{"compound": "HfSiO4", "space_group": "I41/amd", "system": "+1.5% shear strain between [110] and [001]", "method": "PET-MAD-S 1.6 (machine-learned potential)", "energy relative to the unstrained cell [meV/atom]": 0.867, "shear stress [GPa]": 1.722}